First-principles data

We ran r²SCAN on Mo3WO12 in P1 (+3% biaxial strain in the (001) plane) and found that its energy relative to the unstrained cell is 3.616 meV/atom.

When FeB-type MnB in Pnma (-1% biaxial strain in the (100) plane) is calculated with HSE (remark: doubtful), the energy relative to the unstrained cell is 2.369 meV/atom and the mean in-plane stress, positive in tension is -3.867 GPa.

We ran r2SCAN+rVV10 on InGaAs2 in Cm (-0.75% biaxial strain in the (001) plane) and found that its energy relative to the unstrained cell is 1.035 meV/atom and its mean in-plane stress, positive in tension is -0.886 GPa.

When ZnO in F-43m (-2.4% uniaxial strain along [110], other dimensions held) is calculated with optB86b-vdW, the energy relative to the unstrained cell is 4.827 meV/atom and the uniaxial stress, positive in tension is -5.056 GPa.

We ran HSE on Pd₃Cu₅ intermetallic in Cmmm (+0.8% uniaxial strain parallel to [001]) and found that its energy relative to the unstrained cell is -0.130 meV/atom and its uniaxial stress, positive in tension is -0.661 GPa.

When half-Heusler titanium cobalt antimonide (-2% uniaxial strain parallel to [110]) is calculated with rSCAN, the energy relative to the unstrained cell is 4.496 meV/atom and the uniaxial stress, positive in tension is -4.203 GPa.

When NaHS in I4/m (+2.4% biaxial strain in the (001) plane, other dimensions held) is calculated with SevenNet-0 (machine-learned potential), the energy relative to the unstrained cell is 2.386 meV/atom and the mean in-plane stress, positive in tension is 0.814 GPa.

When coesite (silica) in C2/c (biaxial ε∥ = +0.5%, (010) plane) is calculated with non-SCC DFTB (tight binding), the energy relative to the unstrained cell is 0.423 meV/atom and the mean in-plane stress, positive in tension is 1.235 GPa.